Simulation summary

According to PBEsol ΔSCF on r²SCAN+rVV10 geometries, a surface Ru atom (bonded to H and 9 Ru; level with the adsorbate-free surface's top heavy atom) beside intact adsorbed Ti(OiPr)4 on bare Ru(0001) slab (adsorbate coverage of 0.63 per nm²) (remark: its lab check passed, but had no case like this) has an EB(Ru 3d5/2) (EF = 0, calibrated to one experimental line) of 279.66 eV and a Ru 3d5/2 CLS relative to the substrate component of -0.33 eV.